Calculated properties

Ti<sub>5</sub>WC<sub>6</sub>(131) slab in C2/m, monoclinic by RPBE → adsorption energy of whole H2O in RPBE -0.26 eV
Y<sub>12</sub>Ni<sub>6</sub>Cd(110) slab in Im-3, cubic by RPBE → adsorption energy of whole H2O in RPBE -0.68 eV
Sm2Cd3Sn3 in Pmmm, (112) surface by RPBE → adsorption energy of whole H2O in RPBE -0.55 eV
Al2IrO6 in P42/mnm, (110) surface by RPBE → adsorption energy of whole H2O in RPBE -0.86 eV
In<sub>3</sub>AsSe<sub>2</sub>(011) slab in Immm, orthorhombic by RPBE → adsorption energy of whole H2O in RPBE -0.14 eV
Fe<sub>3</sub>Co<sub>4</sub>Si(114) slab in I4/mmm, tetragonal by RPBE → adsorption energy of whole H2O in RPBE -0.24 eV